Crystal	Space group	Theory	Remark	Magnetic moment [μB/atom]
rhombohedral RbTa(BO3)2	No. 148	r2SCAN	-	0.0
Y2Ni2Sn	Immm	r2SCAN	-	0.0
tetragonal NaTl2F3	No. 139	r2SCAN	-	0.0
tetragonal HfS2	No. 141	r2SCAN	-	0.0
tetragonal GaPBr4Cl4	No. 82	r2SCAN+D4	-	0.0
rhombohedral Sr2CaCu2	No. 166	r2SCAN+rVV10	the magnetic order is undecided	0.0
CrOBr	Pmmn	r2SCAN+U+rVV10	the magnetic order is undecided	1.0
rhombohedral CsPd3PbTe2	No. 166	r2SCAN	the magnetic order is undecided	0.1
monoclinic RbBSe2	No. 15	r2SCAN+rVV10	-	0.0
hexagonal Y2O2S	-	r2SCAN	-	0.0
rhombohedral K2Mg8Cd9	No. 166	r2SCAN	-	0.0
AgP8I	Pc	r2SCAN	-	0.0